We ran r²SCAN on the (001) surface of CoNi2 in I41/amd, #141 (10.3 Å thin film) (remark: doubtful: the k-mesh, or the interpolation on it, may be too coarse) and found that its density of states within about 0.2 eV of the Fermi energy is 0.920 states/eV per atom.
We ran r²SCAN on a thin (110)-oriented layer of Nb2IrPd (≈8-Å-thick layer) and found that its density of states within about 0.2 eV of the Fermi energy is 0.825 states/eV per atom.
When the (110) surface of Y4RuNi3 in P4/mmm, #123 (9.5 Å thin film) is calculated with r²SCAN, the density of states within about 0.2 eV of the Fermi energy is 0.683 states/eV per atom.
When the (010) surface of Ag2GeSbS4 in Pmn21, #31 (12.0 Å thin film) is calculated with PBEsol, the density of states within about 0.2 eV of the Fermi energy is 0.180 states/eV per atom.
When a thin (001)-oriented layer of LaRuSn (thickness ≈ 10 Å, indices referred to the ordered cell, Y substituted for the outermost La) is calculated with PBEsol, the density of states within about 0.2 eV of the Fermi energy is 0.721 states/eV per atom.
We ran PBEsol on TiPt5 in Cmmm, #65 and found that its density of states within about 0.2 eV of the Fermi energy is 0.811 states/eV per atom, its Hill shear modulus is 105.2 GPa, its VRH Young's modulus is 279.3 GPa, its Poisson's ratio from the Hill-averaged bulk and shear moduli is 0.328, its vL (polycrystal) is 4.644 km s⁻¹ and its polycrystalline shear wave velocity is 2.351 km s⁻¹.
When the (100) surface of CaMgSb in I4/mmm (6.6 Å film) is calculated with r²SCAN, the density of states within about 0.2 eV of the Fermi energy is 0.392 states/eV per atom.
When LaRuSn3 in I4mm, #107 is calculated with PBEsol, the density of states within about 0.2 eV of the Fermi energy is 0.417 states/eV per atom, the Hill shear modulus is 31.38 GPa, the VRH Young's modulus is 84.01 GPa, the elastic modulus C11 is 141.8 GPa, the elastic modulus C12 is 51.04 GPa and the elastic modulus C13 is 66.36 GPa.
When Ra2AuO3 in Immm is calculated with r2SCAN+SOC, the density of states within about 0.2 eV of the Fermi energy is 0.072 states/eV per atom.
We ran PBEsol on the (110) surface of ordered Hf0.5Ti0.5Te2 in Imma, #74 (11.0 Å thin film) and found that its density of states within about 0.2 eV of the Fermi energy is 0.268 states/eV per atom.
We ran HISS on a thin (110)-oriented layer of YPtPdIn (ca. 12 Å thick, outermost indium exchanged for cadmium) and found that its density of states within about 0.2 eV of the Fermi energy is 0.414 states/eV per atom.
We ran LDA on the (100) surface of Hf2PdSi2 in Immm, #71 (7.6 Å thin film) and found that its density of states within about 0.2 eV of the Fermi energy is 0.793 states/eV per atom.
We ran PBEsol on TiIrGe in P-6m2, #187 and found that its density of states within about 0.2 eV of the Fermi energy is 0.650 states/eV per atom, its Fermi-surface average of vF is 4.335 10⁵ m/s, its Hill shear modulus is 84.42 GPa, its VRH Young's modulus is 223.6 GPa, its elastic modulus C11 is 390.6 GPa and its elastic modulus C12 is 236.7 GPa.
We ran r²SCAN on the (110) surface of L21 Rh2NiSn (4.3 Å thin film) and found that its density of states within about 0.2 eV of the Fermi energy is 0.940 states/eV per atom, its spin polarisation in the vicinity of the Fermi level is -59.20 % and its highest spin magnetic moment among all atomic sites is 1.092 μ_B.
We ran PBEsol on PdCu2Al in F-43m, #216 and found that its density of states within about 0.2 eV of the Fermi energy is 0.323 states/eV per atom, its Fermi-surface average of vF is 10.49 10⁵ m/s, its elastic modulus C11 is 162.8 GPa, its elastic modulus C12 is 164.0 GPa and its elastic modulus C44 is 93.96 GPa.
When Pd3AgTe in P21/m, #11 is calculated with WC, the density of states within about 0.2 eV of the Fermi energy is 0.379 states/eV per atom.
When V5Pd in C2/m, #12 is calculated with HSE06, the density of states within about 0.2 eV of the Fermi energy is 0.573 states/eV per atom.
When the (010) surface of LaY5Bi6 in C2/m, #12 (20.0 Å thin film) is calculated with HSE06, the density of states within about 0.2 eV of the Fermi energy is 0.158 states/eV per atom.
We ran r2SCAN+SOC on MgPt5Ag2 in I4/mmm, #139 and found that its density of states within about 0.2 eV of the Fermi energy is 0.725 states/eV per atom.
When GdCuCd in P-62m, #189 is calculated with PBEsol, the density of states within about 0.2 eV of the Fermi energy is 0.813 states/eV per atom, the spin polarisation in the vicinity of the Fermi level is -2.89 % and the highest spin magnetic moment among all atomic sites is 7.024 μ_B.
We ran LDA on the (010) surface of Ti2Mo2CN in Imm2, #44 (6.3 Å thin film) and found that its density of states within about 0.2 eV of the Fermi energy is 0.960 states/eV per atom.
We ran HISS on the (110) surface of HfPdCu in I4mm, #107 (11.9 Å thin film) and found that its density of states within about 0.2 eV of the Fermi energy is 0.372 states/eV per atom.
When the (110) surface of AuAg in Pmma, #51 (12.2 Å thin film) is calculated with r²SCAN, the density of states within about 0.2 eV of the Fermi energy is 0.271 states/eV per atom.
We ran vdW-DF3-opt2 on a nanosheet of TiMoSe4 in Cm, #8 (1 ML) and found that its density of states within about 0.2 eV of the Fermi energy is 0.599 states/eV per atom.
We ran PBEsol on the (101) surface of PtAu4 in I4/m, #87 (3.4 Å thin film) (remark: doubtful) and found that its density of states within about 0.2 eV of the Fermi energy is 0.453 states/eV per atom.
We ran HISS on the (100) surface of V5GaAl2 in I4/mmm, #139 (7.3 Å thin film) and found that its density of states within about 0.2 eV of the Fermi energy is 0.490 states/eV per atom.
When Co2Cu5 in Immm is calculated with r²SCAN, the density of states within about 0.2 eV of the Fermi energy is 0.517 states/eV per atom, the spin polarisation in the vicinity of the Fermi level is -48.50 % and the highest spin magnetic moment among all atomic sites is 1.941 μ_B.
We ran WC on the (010) surface of La6SbTe3S2 in C2/m (19.6 Å film) and found that its density of states within about 0.2 eV of the Fermi energy is 0.579 states/eV per atom.
When the (101) surface of Sc4ZrRh5 in P4/mmm, #123 (12.4 Å thin film) is calculated with HSE06, the density of states within about 0.2 eV of the Fermi energy is 0.456 states/eV per atom.
We ran HSE06 on a thin (101)-oriented layer of Cu2Al5 (≈8-Å-thick layer) (remark: doubtful) and found that its density of states within about 0.2 eV of the Fermi energy is 0.315 states/eV per atom.
When the (110) surface of Sc5Co4Pd in P4/mmm, #123 (8.7 Å thin film) is calculated with vdW-DF2, the density of states within about 0.2 eV of the Fermi energy is 0.915 states/eV per atom.
We ran BEEF-vdW on the (110) surface of MnCo2Al in Fm-3m (9.9 Å film) and found that its density of states within about 0.2 eV of the Fermi energy is 0.793 states/eV per atom, its spin polarisation in the vicinity of the Fermi level is 35.81 % and its highest spin magnetic moment among all atomic sites is 3.120 μ_B.